Calculated properties

r2SCAN meta-GGA predicts that FePt6Zn5 (space group Immm) has a ρλ product along the least favorable axis of 48.9 ×10⁻¹⁶ Ω m².
r2SCAN+SOC gives HfAs2O7 (space group C2/c) a spin splitting of the valence band of 0.00 meV, a spin-splitting coefficient α_VB of 0.00 eV Å, a spin-orbit-induced spin splitting in the conduction band of 0.00 meV and a SOC-induced spin-splitting parameter α (conduction band) of 0.00 eV Å.